Simulation summary

r²SCAN predicts that an O atom (neighbours Ga at 1.85 Å (which has 4 O), Ga at 1.97 Å (5 O), In at 2.10 Å (5 O)) in amorphous InGaZnO_x (In/Ga/Zn molar ratio 1/2/1) (melt-quench model no. 2, without defects) (remark: not checked against measurements; a learned potential made the glass) has an initial-state O 1s binding-energy shift (relative to its element's mean in the defect-free film) of 0.19 eV.
r²SCAN predicts that an O atom (bonded to 3 In; to 3 In and 1 Zn without the defect; 3.31 Å from the defect) at interstitial H (charge -1; as H on metal; nearest metals In at 1.8 Å, In at 2.0 Å, Ga at 3.2 Å, In at 3.3 Å and Zn at 3.5 Å) in amorphous InGaZnO_x (In/Ga/Zn molar ratio 10/1/1) (remark: not checked against measurements; a learned potential made the glass; usually not the lowest form at this charge; without the cell's charged background, about 0.2 eV higher per unit of positive charge; with the core hole its sign may differ) has an initial-state O 1s binding-energy shift (relative to its element's mean in the defect-free film) of -0.14 eV and an initial-state O 1s binding-energy shift (relative to the same atom without the defect) of -0.24 eV.
r²SCAN predicts that an O atom (bonded to 3 Ga; 3.88 Å from the defect) at interstitial H (charge +1; as a hydroxyl; nearest metals Ga at 2.4 Å, Ga at 2.5 Å, Ga at 2.6 Å, Ga at 2.7 Å and Ga at 3.2 Å) in amorphous Ga2O3 (remark: not checked against measurements; a learned potential made the glass; without the cell's charged background, about 0.2 eV higher per unit of positive charge; with the core hole its sign may differ) has an initial-state O 1s binding-energy shift (relative to its element's mean in the defect-free film) of 0.25 eV and an initial-state O 1s binding-energy shift (relative to the same atom without the defect) of 0.07 eV.
r²SCAN predicts that an O atom (bonded to 2 In and 1 Ga; 3.23 Å from the defect) at an O vacancy (charge 0; the missing O was bonded to 1 In and 2 Zn; nearest metals Zn at 1.6 Å, In at 1.8 Å, Zn at 2.1 Å, Zn at 3.8 Å and In at 4.0 Å) in low-density a-InGaZnO$_4$ model with ρ = 5.24 g·cm⁻³ (remark: not checked against measurements; a learned potential made the glass; with the core hole its sign may differ) has an initial-state O 1s binding-energy shift (relative to its element's mean in the defect-free film) of 0.21 eV and an initial-state O 1s binding-energy shift (relative to the same atom without the defect) of 0.35 eV.
r²SCAN predicts that an O atom (bonded to 3 In and 1 Ga; to 2 In and 1 Ga without the defect; 3.70 Å from the defect) at interstitial H (charge +1; as a hydroxyl; nearest metals Zn at 2.5 Å, In at 2.7 Å, In at 2.7 Å, In at 2.7 Å and Zn at 2.9 Å) in amorphous InGaZnO_x (In/Ga/Zn molar ratio 2/1/3) (remark: not checked against measurements; a learned potential made the glass; includes a lasting rearrangement of the glass; without the cell's charged background, about 0.2 eV higher per unit of positive charge; with the core hole its sign may differ) has an initial-state O 1s binding-energy shift (relative to its element's mean in the defect-free film) of 0.04 eV and an initial-state O 1s binding-energy shift (relative to the same atom without the defect) of 0.65 eV.
r²SCAN predicts that an O atom (bonded to 2 In and 1 Ga; 3.64 Å from the defect) at interstitial H (charge +1; as a hydroxyl; nearest metals Zn at 2.4 Å, In at 2.6 Å, In at 2.7 Å, Zn at 2.8 Å and Ga at 2.9 Å) in amorphous InGaZnO_x (In/Ga/Zn molar ratio 2/2/1) (remark: not checked against measurements; a learned potential made the glass; without the cell's charged background, about 0.2 eV higher per unit of positive charge; with the core hole its sign may differ) has an initial-state O 1s binding-energy shift (relative to its element's mean in the defect-free film) of -0.35 eV and an initial-state O 1s binding-energy shift (relative to the same atom without the defect) of 0.18 eV.
r²SCAN gives an O atom (neighbours In at 2.08 Å (which has 6 O), In at 2.17 Å (5 O), In at 2.18 Å (4 O); 2.82 Å from the defect) at an O vacancy (charge 0; the missing O was bonded to 3 In; nearest metals In at 1.9 Å, In at 1.9 Å, In at 2.0 Å, Ga at 3.5 Å and In at 3.8 Å) in amorphous InGaZnO_x (In/Ga/Zn molar ratio 3/1/1) (remark: not checked against measurements; a learned potential made the glass; with the core hole its sign may differ) an initial-state O 1s binding-energy shift (relative to its element's mean in the defect-free film) of -0.21 eV and an initial-state O 1s binding-energy shift (relative to the same atom without the defect) of 0.23 eV.
r²SCAN gives an O atom (bonded to 1 In, 1 Ga and 1 Zn; 2.76 Å from the defect) at an O vacancy holding two H (charge 0; as two H on metals; the missing O was bonded to 4 In; nearest metals In at 1.9 Å, In at 2.2 Å, In at 2.4 Å, In at 2.4 Å and Ga at 3.4 Å) in amorphous InGaZnO_x (In/Ga/Zn molar ratio 3/1/2) (remark: not checked against measurements; a learned potential made the glass; with the core hole its sign may differ) an initial-state O 1s binding-energy shift (relative to its element's mean in the defect-free film) of -0.28 eV and an initial-state O 1s binding-energy shift (relative to the same atom without the defect) of -0.13 eV.
r²SCAN gives an O atom (of a hydroxyl; neighbours Zn at 1.99 Å (which has 4 O), Zn at 2.08 Å (4 O), In at 2.35 Å (6 O); H at 0.971 Å; 0.97 Å from the defect) at interstitial H (charge -1; as a hydroxyl; nearest metals Zn at 2.4 Å, Zn at 2.5 Å, In at 2.7 Å, Zn at 2.9 Å and Zn at 3.3 Å) in amorphous InGaZnO_x (In/Ga/Zn molar ratio 5/1/6) (remark: not checked against measurements; a learned potential made the glass; it may ionize in a larger cell; metals trap two of the electrons, and in HSE06 such forms are almost never as stable as charge +1; without the cell's charged background, about 0.2 eV higher per unit of positive charge; with the core hole its sign may differ) an initial-state O 1s binding-energy shift (relative to its element's mean in the defect-free film) of 1.56 eV and an initial-state O 1s binding-energy shift (relative to the same atom without the defect) of 0.91 eV.
r²SCAN gives an O atom (bonded to 2 In and 1 Zn; 3.14 Å from the defect) at an O vacancy holding two H (charge 0; as two H on metals; the missing O was bonded to 4 In; nearest metals In at 2.1 Å, In at 2.2 Å, In at 2.2 Å, In at 2.3 Å and Zn at 3.5 Å) in a-InZnO (In:Zn = 1:1) (remark: not checked against measurements; a learned potential made the glass; with the core hole its sign may differ) an initial-state O 1s binding-energy shift (relative to its element's mean in the defect-free film) of -0.06 eV and an initial-state O 1s binding-energy shift (relative to the same atom without the defect) of -0.11 eV.
r²SCAN predicts that an O atom (bonded to 4 In; 3.15 Å from the defect) at an O vacancy holding two H (charge 0; as two H on metals; the missing O was bonded to 4 In; nearest metals In at 2.0 Å, In at 2.1 Å, In at 2.9 Å, In at 3.2 Å and In at 3.6 Å) in In$_2$O$_3$ (amorphous) (remark: not checked against measurements; a learned potential made the glass; the structure isn't a minimum in HSE06; with the core hole its sign may differ) has an initial-state O 1s binding-energy shift (relative to its element's mean in the defect-free film) of 0.29 eV and an initial-state O 1s binding-energy shift (relative to the same atom without the defect) of 0.16 eV.
r²SCAN gives an O atom (bonded to 2 Ga and 1 Zn; 3.42 Å from the defect) at an O vacancy (charge 0; the missing O was bonded to 3 Ga; nearest metals Ga at 1.6 Å, Ga at 1.7 Å, Ga at 2.4 Å, Ga at 2.8 Å and Ga at 3.2 Å) in amorphous InGaZnO_x (In/Ga/Zn molar ratio 1/4/1) (remark: not checked against measurements; a learned potential made the glass; with the core hole its sign may differ) an initial-state O 1s binding-energy shift (relative to its element's mean in the defect-free film) of -0.30 eV and an initial-state O 1s binding-energy shift (relative to the same atom without the defect) of 0.07 eV.
r²SCAN predicts that an O atom (bonded to 3 In and 1 Zn; 3.42 Å from the defect) at an O vacancy holding one H (charge +1; as H on metal; the missing O was bonded to 2 In and 2 Zn; nearest metals Zn at 1.8 Å, In at 2.2 Å, In at 2.4 Å, Zn at 2.6 Å and Zn at 3.0 Å) in a-InZnO (In:Zn = 1:3) (remark: not checked against measurements; a learned potential made the glass; without the cell's charged background, about 0.2 eV higher per unit of positive charge; with the core hole its sign may differ) has an initial-state O 1s binding-energy shift (relative to its element's mean in the defect-free film) of 0.44 eV and an initial-state O 1s binding-energy shift (relative to the same atom without the defect) of 0.26 eV.
r²SCAN predicts that an O atom (bonded to 1 In, 1 Ga and 2 Zn; 3.50 Å from the defect) at an O vacancy (charge +2; the missing O was bonded to 2 In, 1 Ga and 1 Zn; nearest metals In at 2.0 Å, Zn at 2.2 Å, Ga at 2.3 Å, In at 2.7 Å and Zn at 3.3 Å) in amorphous InGaZnO_x (In/Ga/Zn molar ratio 1/3/6) (remark: not checked against measurements; a learned potential made the glass; includes a lasting rearrangement of the glass; without the cell's charged background, about 0.2 eV higher per unit of positive charge; with the core hole its sign may differ) has an initial-state O 1s binding-energy shift (relative to its element's mean in the defect-free film) of 0.13 eV and an initial-state O 1s binding-energy shift (relative to the same atom without the defect) of 0.29 eV.
r²SCAN predicts that an O atom (bonded to 2 Ga and 1 Zn; 3.69 Å from the defect) at interstitial H (charge +1; as a hydroxyl; nearest metals Ga at 2.3 Å, Zn at 2.3 Å, Ga at 2.4 Å, Ga at 2.6 Å and Zn at 2.8 Å) in a-GaZnO (Ga:Zn = 1:1) (remark: not checked against measurements; a learned potential made the glass; without the cell's charged background, about 0.2 eV higher per unit of positive charge; with the core hole its sign may differ) has an initial-state O 1s binding-energy shift (relative to its element's mean in the defect-free film) of 0.72 eV and an initial-state O 1s binding-energy shift (relative to the same atom without the defect) of 0.38 eV.
r²SCAN predicts that an O atom (bonded to 2 In and 1 Ga; 2.16 Å from the defect) at interstitial H (charge +1; as a hydroxyl; nearest metals Zn at 2.6 Å, In at 2.6 Å, In at 2.6 Å, Zn at 3.0 Å and Ga at 3.0 Å) in amorphous InGaZnO_x (In/Ga/Zn molar ratio 2/1/1) (remark: not checked against measurements; a learned potential made the glass; without the cell's charged background, about 0.2 eV higher per unit of positive charge; with the core hole its sign may differ) has an initial-state O 1s binding-energy shift (relative to its element's mean in the defect-free film) of 0.02 eV and an initial-state O 1s binding-energy shift (relative to the same atom without the defect) of 0.24 eV.
r²SCAN predicts that an O atom (bonded to 1 In and 3 Zn; 3.76 Å from the defect) at an O vacancy (charge 0; the missing O was bonded to 3 In; nearest metals In at 1.8 Å, In at 1.9 Å, In at 2.3 Å, Zn at 3.1 Å and Zn at 3.2 Å) in a-InZnO (In:Zn = 1:5) (remark: not checked against measurements; a learned potential made the glass; with the core hole its sign may differ) has an initial-state O 1s binding-energy shift (relative to its element's mean in the defect-free film) of 0.18 eV and an initial-state O 1s binding-energy shift (relative to the same atom without the defect) of 0.01 eV.
r²SCAN predicts that an O atom (bonded to 2 In and 1 Ga; 1.66 Å from the defect) at interstitial H (charge +1; as a hydroxyl; nearest metals In at 2.7 Å, In at 2.8 Å, In at 2.9 Å, In at 3.0 Å and In at 3.1 Å) in amorphous In-Ga-Zn oxide (In:Ga:Zn = 4:1:1) (remark: not checked against measurements; a learned potential made the glass; includes a lasting rearrangement of the glass; without the cell's charged background, about 0.2 eV higher per unit of positive charge; with the core hole its sign may differ) has an initial-state O 1s binding-energy shift (relative to its element's mean in the defect-free film) of -0.16 eV and an initial-state O 1s binding-energy shift (relative to the same atom without the defect) of 0.27 eV.
r²SCAN gives an O atom (bonded to 2 Ga and 1 Zn; 3.95 Å from the defect) at interstitial H (charge +1; as a hydroxyl; nearest metals Ga at 2.5 Å, Zn at 2.7 Å, In at 2.8 Å, Ga at 3.4 Å and Ga at 3.4 Å) in amorphous In-Ga-Zn oxide (In:Ga:Zn = 1:3:2) (remark: not checked against measurements; a learned potential made the glass; without the cell's charged background, about 0.2 eV higher per unit of positive charge; with the core hole its sign may differ) an initial-state O 1s binding-energy shift (relative to its element's mean in the defect-free film) of 0.23 eV and an initial-state O 1s binding-energy shift (relative to the same atom without the defect) of -0.01 eV.
r²SCAN gives an O atom (bonded to 3 In and 1 Zn; 3.25 Å from the defect) at interstitial H (charge -1; as H on metal; nearest metals Zn at 1.7 Å, In at 1.9 Å, Zn at 2.7 Å, Ga at 2.9 Å and Zn at 3.4 Å) in amorphous InGaZnO_x (In/Ga/Zn molar ratio 1/1/2) (remark: not checked against measurements; a learned potential made the glass; usually not the lowest form at this charge; includes a lasting rearrangement of the glass; without the cell's charged background, about 0.2 eV higher per unit of positive charge; with the core hole its sign may differ) an initial-state O 1s binding-energy shift (relative to its element's mean in the defect-free film) of -0.04 eV and an initial-state O 1s binding-energy shift (relative to the same atom without the defect) of -0.29 eV.
r²SCAN gives an O atom (neighbours Ga at 1.95 Å (which has 5 O), In at 2.10 Å (6 O), In at 2.11 Å (6 O); 3.62 Å from the defect) at an O vacancy (charge 0; the missing O was bonded to 2 In and 1 Ga; nearest metals Ga at 1.6 Å, In at 1.9 Å, In at 2.4 Å, Ga at 3.0 Å and Ga at 3.4 Å) in a-InGaO (In:Ga = 1:2) (remark: not checked against measurements; a learned potential made the glass; with the core hole its sign may differ) an initial-state O 1s binding-energy shift (relative to its element's mean in the defect-free film) of -0.90 eV and an initial-state O 1s binding-energy shift (relative to the same atom without the defect) of -0.53 eV.
r²SCAN predicts that an O atom (bonded to 2 In and 1 Ga; to 3 In and 1 Ga without the defect; 2.84 Å from the defect) at an O vacancy (charge +2; the missing O was bonded to 1 In and 2 Ga; nearest metals In at 2.1 Å, Ga at 2.2 Å, Ga at 2.3 Å, Ga at 2.7 Å and Ga at 3.2 Å) in a-InGaO (In:Ga = 1:1) (remark: not checked against measurements; a learned potential made the glass; includes a lasting rearrangement of the glass; without the cell's charged background, about 0.2 eV higher per unit of positive charge; with the core hole its sign may differ) has an initial-state O 1s binding-energy shift (relative to its element's mean in the defect-free film) of -0.60 eV and an initial-state O 1s binding-energy shift (relative to the same atom without the defect) of -0.27 eV.